Calculated properties

With SCAN+rVV10, we obtain for a Lu<sub>Ti</sub> center in TiCoSi in P31m (1 out of 9) (remark: doubtful: it includes the strain energy of another functional's geometry) a substitutional energy of 0.86 eV. Calculations on a P<sub>O</sub> center (3-fold site) in orthorhombic copper germanate (1 out of 24) with MACE-MPA-0+D3(BJ) (machine-learned potential) (remark: not the ground state) yield a substitutional energy of 3.68 eV. Calculations on a Br-for-At substitution in At6Fr2LiY in I4/mmm (1 out of 18) with hybrid DFT (HSE06) (remark: doubtful) yield a substitutional energy of -0.48 eV. Calculations on a Si<sub>As</sub> center (site 3 of 5) in Al<sub>2</sub>B<sub>4</sub>PAs<sub>5</sub> in Cm (1 out of 15) with hybrid DFT (HSE06) (remark: doubtful: it includes the strain energy of another functional's geometry) yield a substitutional energy of 0.80 eV. With r2SCAN+SOC, we obtain for a Ga<sub>B</sub> center in AlB2-type vanadium diboride in P6/mmm (1 out of 16) (remark: doubtful: it includes the strain energy of another functional's geometry) a substitutional energy of 4.29 eV. Calculations on a Mn<sub>Sb</sub> center in Sc<sub>4</sub>SbS<sub>3</sub> in P6<sub>3</sub>/mmc (1 out of 6) with DFT (r2SCAN) (remark: doubtful) yield a substitutional energy of 2.81 eV. With DFT (PBEsol), we obtain for a Sn<sub>Si</sub> center (site 5 of 5) in CaSi<sub>2</sub>O<sub>5</sub> in P-1 (1 out of 8) a substitutional energy of 5.20 eV. Calculations on Se substituting for O in wurtzite ZnO in P63mc (1 in 24) with r2SCAN+D3(BJ) yield a substitutional energy of 2.79 eV. Calculations on P substituting for Se (site 5 of 5) in Hf4ZrS5Se5 in Cm (1 in 10) with r2SCAN+D3(BJ)-ATM+SOC (remark: doubtful: it includes the strain energy of another functional's geometry) yield a substitutional energy of 2.37 eV. Calculations on a Ge<sub>Al</sub> center in Sr<sub>3</sub>Al<sub>2</sub>Si<sub>2</sub> in C2/m (1 out of 10) with DFT (PBEsol) yield a substitutional energy of -0.48 eV. With DFT (PBEsol), we obtain for an In<sub>Ag</sub> center (site 3 of 3) in Ag<sub>3</sub>Cu<sub>3</sub>Al in R3m (1 out of 12) a substitutional energy of -0.20 eV. With r2SCAN+SOC, we obtain for a Na<sub>Ca</sub> center (9-fold site) in Ca<sub>5</sub>Cu<sub>2</sub>Cd in Fmmm (1 out of 20) (remark: doubtful: it includes the strain energy of another functional's geometry) a substitutional energy of 0.61 eV. Calculations on Co substituting for Mn in MnRh2Al in Fm-3m (1 in 8) with DFT (PBEsol) yield a substitutional energy of 0.82 eV. Calculations on Se substituting for O (site 3 of 4) in Fe2Bi5O12 in P-1 (1 in 24) with hybrid DFT (HSE06) (remark: not the ground state; doubtful: it includes the strain energy of another functional's geometry) yield a substitutional energy of 1.09 eV. With DFT (PBEsol), we obtain for a Ni<sub>Al</sub> center in PtPd<sub>2</sub>Al in Fmmm (1 out of 8) a substitutional energy of 3.17 eV. Calculations on V substituting for Ti in TiMoSSe3 in P-6m2 (1 in 6) with rev-vdW-DF2 yield a substitutional energy of 1.03 eV.